crystal; space group; system; functional; DOS near EF (about ±0.2 eV) [states/eV per atom]
La6In2Al; P-62m; (10-10) surface, 21.9 Å film; r²SCAN; 1.355